{"formula": "cubic Sr3PbF8", "sg": "Pm-3m", "xc": "GGA-PBE", "remark": "without LO-TO splitting", "top zone-centre optical mode [cm-1]": 339}